* LaPtSn in P-62m: r2SCAN K_0 101 GPa
* rhombohedral TlC3F in R-3m: r2SCAN+rVV10 K_0 65 GPa
* tetragonal CrV2O3 in P4/mmm: PBE K_0 244 GPa
* tetragonal Be3CO2N2 in P-4m2: PBE K_0 259 GPa